Compound & Symmetry & Method & Hill shear modulus [GPa] & E$_{VRH}$ [GPa] & Isotropic Poisson ratio (VRH) & Polycrystalline longitudinal sound velocity [km/s] & Transverse wave speed c$_{T}$ in a polycrystalline solid [km/s] & θ$_{D}$ from the mean sound velocity [K] \\
\hline
FeCoPd$_{2}$ & Cmmm, no. 65 & EAM (force field) & 58.44 & 158.8 & 0.358 & 5.072 & 2.384 & 337.8 \\